Computed values

We ran r2SCAN on TiO2 in P42/mnm (rutile-type structure, in shear on (010) along [001], other stresses relaxed) and found that its shear modulus (at small strain) is 128 GPa. We ran r2SCAN on hafnium in P63/mmc, #194 (under (10-10)[-12-10] shear, all other stress components relaxed) and found that its shear modulus (at small strain) is 62 GPa. We ran r2SCAN on Ru2Al3 in I4/mmm (Os2Al3-type structure, in shear on (010) along [100], other stresses relaxed) and found that its shear modulus (at small strain) is 138 GPa.